Q: What does r2SCAN give for tetragonal CuNi$_{3}$O$_{4}$ [I4/mmm]?
A: The density is 6.93 g/cm³, the energy above competing phases is 60 meV/atom, the cohesive energy is 4.66 eV/atom and the states at Fermi level is 0.45 per eV per atom.

Q: What does r2SCAN give for rhombohedral RbAuF$_{2}$ [R$\bar{3}$m]?
A: The density is 5.13 g/cm³, the energy above competing phases is 100 meV/atom and the cohesive energy is 3.29 eV/atom.

Task: estimate the r2SCAN+rVV10 result for hexagonal hydrogen (H) [P6$_{3}$/mmc].
Answer: density 0.13 g/cm³, energy above competing phases -3 meV/atom and cohesive energy 2.34 eV/atom
Experiment gives H2 (solid, P63/mmc) a density of 0.089 g/cm³ (solid just below freezing point) and a cohesive energy of 2.25 eV per atom (heat of atomization at melting point).

Q: What does r2SCAN give for trigonal CaMgCu$_{2}$As$_{2}$ [P$\bar{3}$m1]?
A: The density is 5.22 g/cm³, the energy above competing phases is 44 meV/atom and the cohesive energy is 3.56 eV/atom.

Q: What does PBE give for K4CaEuTe4 [I222]?
A: The density is 3.15 g/cm³, the energy above competing phases is 89 meV/atom and the cohesive energy is 2.90 eV/atom.

Q: What does r2SCAN+U give for CsNiPdF5 [Imma]?
A: The density is 5.07 g/cm³ and the energy above competing phases is -13 meV/atom.

Task: estimate the r2SCAN result for tetragonal zinc thioaluminate (ZnAl$_{2}$S$_{4}$) [I4$_{1}$/a].
Answer: density 2.30 g/cm³ and cohesive energy 4.04 eV/atom
In experiments on ZnAl2S4 (P63mc), the density is 2.6 g/cm³.

Task: estimate the r2SCAN result for cubic TiFeCoSi [F$\bar{4}$3m].
Answer: density 6.83 g/cm³, energy above competing phases 37 meV/atom, cohesive energy 5.25 eV/atom and states at Fermi level 0.26 per eV per atom

Q: What does r2SCAN give for orthorhombic Sr$_{2}$GdAlO$_{5}$ [Ima2]?
A: The density is 5.92 g/cm³, the energy above competing phases is 6 meV/atom and the cohesive energy is 6.15 eV/atom.

Task: estimate the r2SCAN result for orthorhombic Sr$_{2}$CoO$_{3}$F [Aea2].
Answer: density 5.25 g/cm³, energy above competing phases 24 meV/atom and cohesive energy 5.21 eV/atom

Task: estimate the r2SCAN result for LiAl(CN2)2 [C2/m].
Answer: density 2.42 g/cm³, energy above competing phases 35 meV/atom and cohesive energy 5.56 eV/atom

Q: What does r2SCAN+U give for monoclinic Mg$_{2}$Ni$_{3}$O$_{8}$ [P2/m]?
A: The density is 4.39 g/cm³.

Q: What does r2SCAN+rVV10 give for AgCrPS5 [C2/m]?
A: The density is 3.49 g/cm³, the energy above competing phases is 103 meV/atom, the cohesive energy is 3.63 eV/atom and the states at Fermi level is 0.31 per eV per atom.

Task: estimate the r2SCAN+rVV10 result for orthorhombic AuSiAsTe [I2$_{1}$2$_{1}$2$_{1}$].
Answer: density 7.01 g/cm³, cohesive energy 3.51 eV/atom and states at Fermi level 0.001 per eV per atom

Q: What does PBE give for fluorite-type SiO2 [Fm-3m]?
A: The density is 4.15 g/cm³, the energy above competing phases is 1279 meV/atom and the cohesive energy is 5.11 eV/atom.
In the lab, SiO2 (amorphous, fused quartz glass) shows a density of 2.2 g/cm³ (293 K). In the lab, SiO2 (quartz, P3121) shows a cohesive energy of 434 kcal/mol, or 6.27 eV per atom.

Task: estimate the r2SCAN result for orthorhombic SrNiPd$_{4}$Sb$_{3}$ [Cmc2$_{1}$] (no spin).
Answer: density 8.42 g/cm³, cohesive energy 3.97 eV/atom and states at Fermi level 0.37 per eV per atom